tetragonal (P42/nmc) HfO2 co-doped with Y on 12.5% and Ti on 6.25% of the cation sites, with compensating vacancies on 3.12% of the O sites, cell and ions relaxed to zero stress, single Hf26Y4Ti2O62 SQS cell
functional: HSE06
remark: the same calculation in r2SCAN+rVV10 missed its lab check; the tetragonal cell is distorted, and is tetragonal only on average
mean strain-clamped static permittivity, electronic plus ionic: 28.7
lowest principal static dielectric constant at constant strain: 25.2
intermediate principal value of the clamped static dielectric tensor: 28.3
ε_max^S (static, largest principal value): 32.6

polar orthorhombic HfO2 (space group Pca2_1) with 6.25% of the cations replaced by Al and 3.12% of the anions replaced by F, zero stress, one Hf30Al2O62F2 SQS supercell, coherent switching, oxygen moving across the cation planes, Pbcm pathway
functional: LDA
remark: the same calculation in r2SCAN+rVV10 missed its lab check; real films switch at far lower fields
intrinsic coercive field from max. dE/dP along the path, forward switching: 16.9 MV/cm
E_c,int from the path's maximum slope, backward direction: 14.2 MV/cm

adsorbed NO on Si-terminated Mo3Si(110)
functional: RPBE//rev-vdW-DF2
remark: the same calculation in rev-vdW-DF2 missed its lab check on binding energies
harmonic-oscillator adsorption free energy at 10 Pa, 200 °C: -0.66 eV
harmonic-oscillator adsorption free energy at 10 Pa, 300 °C: -0.42 eV
harmonic-oscillator adsorption free energy at 10 Pa, 400 °C: -0.19 eV

aqueous half-reaction [WO(OH)(H2O)4]²⁺ + e⁻ ⇌ [W(OH)3(H2O)3]⁺
functional: ωB97M-V/C-PCM//B3LYP-D4 with no outer waters and a literature proton hydration energy
remark: the same calculation in ωB97M-V/SMD missed its lab check
E° vs SHE: 0.33 V